DFT results

1. InGaSe2 (space group R3m): r²SCAN+D3(BJ) calculated band gap 0.9 eV
2. As8Ga7In (space group P3m1, trigonal): PW91 calculated band gap 0.3 eV